DFT-r2SCAN run on Sc3Pt in Pnma, #62 finished: plasma frequency = 1.83 eV, v_F,rms = 1.56 ×10⁵ m/s, figure of merit ρ_0λ = 25.8 ×10⁻¹⁶ Ω m², plasma frequency along the direction where it is lowest = 1.57 eV, largest principal plasma frequency = 2.13 eV, product of bulk resistivity and mean free path (ρ_0λ) along the optimal axis = 18.7 ×10⁻¹⁶ Ω m²
r2SCAN+rVV10 run on La2NTe in P4/nmm finished: plasma frequency = 3.61 eV, v_F,rms = 5.41 ×10⁵ m/s, figure of merit ρ_0λ = 21.0 ×10⁻¹⁶ Ω m², plasma frequency along the direction where it is lowest = 1.50 eV, largest principal plasma frequency = 4.29 eV, product of bulk resistivity and mean free path (ρ_0λ) along the optimal axis = 15.0 ×10⁻¹⁶ Ω m²
DFT-r2SCAN run on Y8P3S4 in C2/m, #12 finished: plasma frequency = 2.92 eV, v_F,rms = 4.62 ×10⁵ m/s, figure of merit ρ_0λ = 30.0 ×10⁻¹⁶ Ω m², plasma frequency along the direction where it is lowest = 2.80 eV, largest principal plasma frequency = 3.09 eV, product of bulk resistivity and mean free path (ρ_0λ) along the optimal axis = 27.2 ×10⁻¹⁶ Ω m²
DFT-r2SCAN run on TaFeRhGa in F-43m finished: plasma frequency = 2.80 eV, v_F,rms = 3.76 ×10⁵ m/s, figure of merit ρ_0λ = 24.3 ×10⁻¹⁶ Ω m²
DFT-r2SCAN run on UFeAl in Amm2, #38 finished: plasma frequency = 2.54 eV, v_F,rms = 1.95 ×10⁵ m/s, figure of merit ρ_0λ = 19.5 ×10⁻¹⁶ Ω m², plasma frequency along the direction where it is lowest = 2.03 eV, largest principal plasma frequency = 3.18 eV, product of bulk resistivity and mean free path (ρ_0λ) along the optimal axis = 14.0 ×10⁻¹⁶ Ω m²
DFT-r2SCAN run on La2Fe2Si2C in C2/m, #12 finished: plasma frequency = 0.95 eV, v_F,rms = 1.89 ×10⁵ m/s, figure of merit ρ_0λ = 116 ×10⁻¹⁶ Ω m², plasma frequency along the direction where it is lowest = 0.82 eV, largest principal plasma frequency = 1.04 eV, product of bulk resistivity and mean free path (ρ_0λ) along the optimal axis = 99.0 ×10⁻¹⁶ Ω m²
DFT-r2SCAN run on ScMg2Al in Cmcm, #63 finished: plasma frequency = 3.71 eV, v_F,rms = 4.26 ×10⁵ m/s, figure of merit ρ_0λ = 17.7 ×10⁻¹⁶ Ω m², plasma frequency along the direction where it is lowest = 3.34 eV, largest principal plasma frequency = 4.14 eV, product of bulk resistivity and mean free path (ρ_0λ) along the optimal axis = 15.5 ×10⁻¹⁶ Ω m²
DFT-r2SCAN run on SrCuZn2 in R-3m, #166 finished: plasma frequency = 5.90 eV, v_F,rms = 7.62 ×10⁵ m/s, figure of merit ρ_0λ = 12.1 ×10⁻¹⁶ Ω m², plasma frequency along the direction where it is lowest = 3.12 eV, largest principal plasma frequency = 6.88 eV, product of bulk resistivity and mean free path (ρ_0λ) along the optimal axis = 9.22 ×10⁻¹⁶ Ω m²